We ran DFT (r2SCAN) on Au8Cu3Pd8 (P-1, triclinic) and found that its Pd 4d orbital occupancy per atom is 9.4, its palladium 4d band centre (filled states only, Fermi level at zero) is -2.22 eV, its Cu 3d orbital occupancy per atom is 9.8, its copper 3d band centre (filled states only, Fermi level at zero) is -2.04 eV, its Au 5d orbital occupancy per atom is 9.7 and its gold 5d band centre (filled states only, Fermi level at zero) is -4.19 eV.
When GaKFr2Cl6 (Fm-3m, cubic) is calculated with r²SCAN+rVV10, the computed band gap is 4.01 eV.